* amorphous InGaZnO_x (In/Ga/Zn molar ratio 3/1/2), O atom (bonded to 1 In, 1 Ga and 1 Zn; 2.79 Å from the defect) at an O vacancy (charge +2; the missing O was bonded to 4 In; nearest metals In at 2.3 Å, In at 2.4 Å, In at 2.5 Å, In at 2.6 Å and Ga at 3.5 Å): LAK on r²SCAN geometries (remark: such values missed their lab check; a learned potential made the glass) quadrupole coupling C_Q of ¹⁷O 5.24 MHz
* amorphous In-Ga oxide (In:Ga = 1:2), O atom (neighbours Ga at 2.04 Å (which has 5 O), In at 2.14 Å (5 O), In at 2.26 Å (6 O), In at 2.26 Å (5 O); 2.24 Å from the defect) at an O vacancy (charge +2; the missing O was bonded to 3 In and 1 Ga; nearest metals In at 2.3 Å, In at 2.3 Å, Ga at 2.5 Å, In at 2.9 Å and Ga at 3.6 Å): LAK on r²SCAN geometries (remark: such values missed their lab check; a learned potential made the glass; includes a lasting rearrangement of the glass) quadrupole coupling C_Q of ¹⁷O 1.62 MHz, field-gradient asymmetry η 0.71
* amorphous InGaZnO4 of low density (5.53 g/cm³), O atom (bonded to 2 In and 2 Zn; 3.42 Å from the defect) at an O vacancy holding two H (charge 0; as two H on metals; the missing O was bonded to 3 In and 1 Ga; nearest metals Ga at 1.9 Å, In at 2.3 Å, In at 2.4 Å, In at 2.8 Å and Zn at 3.3 Å): HSE06 on r²SCAN geometries (remark: such values missed their lab check; a learned potential made the glass; includes a lasting rearrangement of the glass) quadrupole coupling C_Q of ¹⁷O 2.78 MHz
* amorphous InGaZnO_x (In/Ga/Zn molar ratio 1/2/1), O atom (bonded to 2 In, 1 Ga and 1 Zn; to 2 In and 1 Ga without the defect; 3.25 Å from the defect) at interstitial H (charge +1; as a hydroxyl; nearest metals Ga at 2.5 Å, Zn at 2.5 Å, Zn at 2.6 Å, In at 2.8 Å and Ga at 3.0 Å): LAK on r²SCAN geometries (remark: such values missed their lab check; a learned potential made the glass) quadrupole coupling C_Q of ¹⁷O 2.23 MHz
* amorphous Ga-Zn oxide (Ga:Zn = 1:1), O atom (bonded to 1 Ga and 2 Zn; to 1 Ga and 3 Zn without the defect; 3.07 Å from the defect) at an O vacancy (charge +2; the missing O was bonded to 1 Ga and 3 Zn; nearest metals Ga at 2.2 Å, Zn at 2.7 Å, Zn at 2.8 Å, Zn at 2.8 Å and Zn at 3.1 Å): HSE06 on r²SCAN geometries (remark: such values missed their lab check; a learned potential made the glass; includes a lasting rearrangement of the glass) quadrupole coupling C_Q of ¹⁷O 4.26 MHz
* amorphous InGaZnO_x (In/Ga/Zn molar ratio 1/3/6), O atom (bonded to 2 Ga and 1 Zn at 1.83 to 1.94 Å), defect-free, quenched sample 7: DFT-r2SCAN (remark: such values missed their lab check; a learned potential made the glass) quadrupole coupling C_Q of ¹⁷O 5.67 MHz, field-gradient asymmetry η 0.30
* amorphous In-Ga-Zn oxide (In:Ga:Zn = 5:1:3), O atom (bonded to 2 In and 2 Zn; 3.40 Å from the defect) at interstitial H (charge +1; as a hydroxyl; nearest metals Zn at 2.6 Å, In at 2.6 Å, In at 2.7 Å, In at 2.7 Å and In at 2.8 Å): HSE06 on r²SCAN geometries (remark: such values missed their lab check; a learned potential made the glass) quadrupole coupling C_Q of ¹⁷O -1.23 MHz
* amorphous In-Zn oxide (In:Zn = 1:5), O atom (bonded to 3 Zn; to 4 Zn without the defect; 2.52 Å from the defect) at an O vacancy (charge +2; the missing O was bonded to 1 In and 2 Zn; nearest metals In at 2.1 Å, Zn at 2.3 Å, Zn at 2.4 Å, Zn at 3.1 Å and Zn at 3.1 Å): LAK on r²SCAN geometries (remark: such values missed their lab check; a learned potential made the glass) quadrupole coupling C_Q of ¹⁷O 2.35 MHz
* indium gallium oxide (amorphous, 2 In per 1 Ga), O atom (bonded to 3 In and 1 Ga; 3.70 Å from the defect) at an O vacancy holding two H (charge +2; as one H on metal and a hydroxyl; the missing O was bonded to 1 In and 2 Ga; nearest metals Ga at 2.0 Å, Ga at 2.1 Å, In at 2.4 Å, In at 3.0 Å and Ga at 3.7 Å): DFT-r2SCAN (remark: such values missed their lab check; a learned potential made the glass) quadrupole coupling C_Q of ¹⁷O 1.89 MHz, field-gradient asymmetry η 0.86
* gallium zinc oxide (amorphous, 2 Ga per 1 Zn), O atom (bonded to 2 Ga and 1 Zn; 3.15 Å from the defect) at an O vacancy holding one H (charge -1; as H on metal; the missing O was bonded to 3 Ga; nearest metals Ga at 1.2 Å, Ga at 1.8 Å, Ga at 2.8 Å, Ga at 2.9 Å and Zn at 3.5 Å): DFT-r2SCAN (remark: such values missed their lab check; a learned potential made the glass; metals trap two of the electrons) quadrupole coupling C_Q of ¹⁷O 5.45 MHz, field-gradient asymmetry η 0.81
* amorphous InGaZnO_x (In/Ga/Zn molar ratio 1/1/2), O atom (bonded to 1 In, 1 Ga and 2 Zn at 1.83 to 2.36 Å), defect-free, quenched sample 8: DFT-r2SCAN (remark: such values missed their lab check; a learned potential made the glass) quadrupole coupling C_Q of ¹⁷O -1.94 MHz, field-gradient asymmetry η 0.84
* gallium zinc oxide (amorphous, 1 Ga per 2 Zn), O atom (bonded to 1 Ga and 3 Zn; 2.76 Å from the defect) at an O vacancy (charge 0; the missing O was bonded to 2 Ga and 2 Zn; nearest metals Ga at 1.5 Å, Zn at 1.5 Å, Ga at 1.9 Å, Zn at 2.9 Å and Ga at 3.5 Å): HSE06 on r²SCAN geometries (remark: such values missed their lab check; a learned potential made the glass; the sign means little, as η is near 1) quadrupole coupling C_Q of ¹⁷O -1.48 MHz
* indium zinc oxide (amorphous, 5 In per 1 Zn), O atom (neighbours In at 2.09 Å (which has 5 O), In at 2.12 Å (6 O), In at 2.20 Å (5 O), In at 2.39 Å (5 O); 2.7 Å from the defect) at interstitial H (charge -1; as H on metal; nearest metals In at 1.8 Å, In at 2.3 Å, In at 2.4 Å, In at 3.6 Å and In at 3.7 Å): HSE06 on r²SCAN geometries (remark: such values missed their lab check; a learned potential made the glass; usually not the lowest form at this charge; includes a lasting rearrangement of the glass) quadrupole coupling C_Q of ¹⁷O -1.53 MHz, field-gradient asymmetry η 0.89
* indium zinc oxide (amorphous, 1 In per 1 Zn), O atom (bonded to 4 In; 2.86 Å from the defect) at an O vacancy holding two H (charge 0; as two H on metals; the missing O was bonded to 3 In and 1 Zn; nearest metals Zn at 1.9 Å, In at 2.1 Å, In at 2.2 Å, In at 2.8 Å and In at 3.0 Å): LAK on r²SCAN geometries (remark: such values missed their lab check; a learned potential made the glass) quadrupole coupling C_Q of ¹⁷O -1.26 MHz
* amorphous In-Ga oxide (In:Ga = 1:1), O atom (bonded to 1 In and 2 Ga at 1.86 to 2.09 Å), defect-free, quenched sample 8: DFT-r2SCAN (remark: such values missed their lab check; a learned potential made the glass) quadrupole coupling C_Q of ¹⁷O 5.81 MHz, field-gradient asymmetry η 0.05
* amorphous In-Zn oxide (In:Zn = 2:1), O atom (bonded to 1 In and 3 Zn; 3.18 Å from the defect) at interstitial H (charge -1; as a hydroxyl; nearest metals Zn at 2.4 Å, In at 2.8 Å, In at 2.9 Å, In at 3.0 Å and In at 3.1 Å): LAK on r²SCAN geometries (remark: such values missed their lab check; a learned potential made the glass; metals trap two of the electrons, and in HSE06 such forms are almost never as stable as charge +1) quadrupole coupling C_Q of ¹⁷O 1.81 MHz